DFT results

formula; case; theory; remark; result
trimethyl(pyrrolidino)silane adsorbed on α-cristobalite SiO2(101) with 2.4 OSiMe3 and 2.4 OH per nm²; adsorbed as the whole molecule, 0.61 per square nanometre; r2SCAN+rVV10; "distant slab atoms move, so it may depend on the cell's size; one of several forms of this termination"; "smallest interatomic distance between non-bonded adsorbate H and surface O atoms 2.48 Å; largest change in Si–C bond distance upon adsorption 0.011 Å"
Co(MeCp)2 adsorbed on hydroxylated α-Al2O3(0001), with 15.3 bridging OH per nm²; adsorbed as the whole molecule, 0.73 per square nanometre; r2SCAN+rVV10; -; "smallest interatomic distance between non-bonded adsorbate H and surface O atoms 2.21 Å; largest change in Co–C bond distance upon adsorption 0.021 Å"